Computed values

compound; symmetry; method; result
Al2ZrS5; #12; r2SCAN+rVV10; magnetic moment 0.0 Bohr magnetons per atom
α-cristobalite aluminum orthophosphate; -; diffusion Monte Carlo on cohesion (with LDA's fixed nodes, against r2SCAN); cohesive energy correction ΔE_coh from diffusion quantum Monte Carlo 0.01 eV per atom